Ba4Pt2CuAu in R3m, superlattice period 1 + 1 by rVV10 => electronic density of states near the Fermi level (within about 0.4 eV) 0.728 states/eV per atom
Co2Ni2In2BiSb in Pm, superlattice period 1 + 1 by vdW-DF-C09 => calculated band gap E_g 0.0 eV
VSe2 in R3m by r²SCAN+D3(BJ) => lattice constant a 3.363 Å, c lattice constant 37.32 Å, density 5.693 g/cm3, average nearest-neighbour interatomic distance 2.489 Å, average bond length from V to its 6 closest atoms 2.490 Å
Na4SiGeO6 in Cm, 1 + 1 superlattice by SOGGA => average volume per atom 13 Å^3/atom